Simulation summary

1. Zr<sub>10</sub>CrSb<sub>5</sub> (space group I422, no. 97): r²SCAN stiffness coefficient c<sub>11</sub> 218 GPa, stiffness coefficient c<sub>12</sub> 89.7 GPa, stiffness coefficient c<sub>13</sub> 61.1 GPa, stiffness coefficient c<sub>33</sub> 184 GPa, stiffness coefficient c<sub>44</sub> 41.5 GPa, stiffness coefficient c<sub>66</sub> 78.7 GPa
2. Li6CuB4O10 (space group P1, No. 1): r²SCAN stiffness coefficient c<sub>11</sub> 174 GPa, stiffness coefficient c<sub>12</sub> 69.0 GPa, stiffness coefficient c<sub>13</sub> 28.1 GPa, stiffness coefficient c<sub>22</sub> 83.2 GPa, stiffness coefficient c<sub>23</sub> 27.0 GPa, stiffness coefficient c<sub>33</sub> 219 GPa
3. Ba<sub>2</sub>VOF<sub>6</sub> (space group Cc, no. 9): r2SCAN+U stiffness coefficient c<sub>46</sub> 1.4 GPa
4. AgInGeS4 (space group I-4): r2SCAN+rVV10 stiffness coefficient c<sub>11</sub> 50.4 GPa, stiffness coefficient c<sub>12</sub> 21.7 GPa, stiffness coefficient c<sub>13</sub> 34.5 GPa, stiffness coefficient c<sub>33</sub> 49.1 GPa, stiffness coefficient c<sub>44</sub> 21.5 GPa, stiffness coefficient c<sub>66</sub> 15.3 GPa
5. Ba<sub>3</sub>Pt<sub>4</sub>Bi<sub>4</sub> (space group Immm, no. 71): r2SCAN+rVV10 stiffness coefficient c<sub>44</sub> 26.7 GPa, stiffness coefficient c<sub>55</sub> 3.1 GPa, stiffness coefficient c<sub>66</sub> 23.7 GPa
6. MgHfP2 (space group R-3m, No. 166): r²SCAN stiffness coefficient c<sub>11</sub> 186 GPa, stiffness coefficient c<sub>12</sub> 48.3 GPa, stiffness coefficient c<sub>13</sub> 58.9 GPa, stiffness coefficient c<sub>33</sub> 158 GPa, stiffness coefficient c<sub>44</sub> 54.0 GPa, stiffness coefficient c<sub>14</sub> 9.2 GPa
7. Ag<sub>2</sub>IF·H<sub>2</sub>O (space group P2<sub>1</sub>, no. 4): r2SCAN+rVV10 stiffness coefficient c<sub>46</sub> -2.2 GPa
8. Cr3B7O13Cl (space group F-43c): r2SCAN+U stiffness coefficient c<sub>11</sub> 347 GPa, stiffness coefficient c<sub>12</sub> 83.1 GPa, stiffness coefficient c<sub>44</sub> 86.6 GPa
9. Dy<sub>2</sub>Zn(SO<sub>4</sub>)<sub>2</sub>(TeO<sub>3</sub>)<sub>2</sub> (space group P-1, no. 2): r²SCAN stiffness coefficient c<sub>24</sub> 0.1 GPa, stiffness coefficient c<sub>25</sub> -9.1 GPa, stiffness coefficient c<sub>26</sub> -2.0 GPa, stiffness coefficient c<sub>34</sub> 8.4 GPa, stiffness coefficient c<sub>35</sub> -0.9 GPa, stiffness coefficient c<sub>36</sub> 11.6 GPa
10. V<sub>5</sub>Se<sub>2</sub>S<sub>6</sub> (space group C2/m, no. 12): r²SCAN stiffness coefficient c<sub>11</sub> 105 GPa, stiffness coefficient c<sub>12</sub> 31.9 GPa, stiffness coefficient c<sub>13</sub> 40.7 GPa, stiffness coefficient c<sub>22</sub> 157 GPa, stiffness coefficient c<sub>23</sub> 42.8 GPa, stiffness coefficient c<sub>33</sub> 161 GPa
11. LiZnP (space group F-43m, no. 216): r²SCAN stiffness coefficient c<sub>11</sub> 139 GPa, stiffness coefficient c<sub>12</sub> 35.6 GPa, stiffness coefficient c<sub>44</sub> 61.4 GPa
12. Na<sub>3</sub>Y(BO<sub>3</sub>)<sub>2</sub> (space group P2<sub>1</sub>/c, no. 14): r²SCAN stiffness coefficient c<sub>44</sub> 35.3 GPa, stiffness coefficient c<sub>55</sub> 23.5 GPa, stiffness coefficient c<sub>66</sub> 14.6 GPa, stiffness coefficient c<sub>15</sub> 13.6 GPa, stiffness coefficient c<sub>25</sub> -5.4 GPa, stiffness coefficient c<sub>35</sub> -11.1 GPa
13. Ni<sub>2</sub>CoSe<sub>6</sub> (space group C2/m, no. 12): r2SCAN+rVV10 (remark: elastically unstable) stiffness coefficient c<sub>44</sub> 31.2 GPa, stiffness coefficient c<sub>55</sub> 8.8 GPa, stiffness coefficient c<sub>66</sub> -6.7 GPa, stiffness coefficient c<sub>15</sub> -0.5 GPa, stiffness coefficient c<sub>25</sub> -19.0 GPa, stiffness coefficient c<sub>35</sub> -14.6 GPa
14. Sc5O2 (space group C2/c): r²SCAN stiffness coefficient c<sub>11</sub> 188 GPa, stiffness coefficient c<sub>12</sub> 63.7 GPa, stiffness coefficient c<sub>13</sub> 52.4 GPa, stiffness coefficient c<sub>22</sub> 176 GPa, stiffness coefficient c<sub>23</sub> 67.7 GPa, stiffness coefficient c<sub>33</sub> 188 GPa
15. MgNi3 (space group R-3m): r²SCAN stiffness coefficient c<sub>11</sub> 245 GPa, stiffness coefficient c<sub>12</sub> 99.8 GPa, stiffness coefficient c<sub>13</sub> 87.7 GPa, stiffness coefficient c<sub>33</sub> 274 GPa, stiffness coefficient c<sub>44</sub> 58.2 GPa, stiffness coefficient c<sub>14</sub> 10.7 GPa
16. La2Ga4Al3 (space group Cmce): r²SCAN stiffness coefficient c<sub>44</sub> 44.4 GPa, stiffness coefficient c<sub>55</sub> 48.2 GPa, stiffness coefficient c<sub>66</sub> 51.6 GPa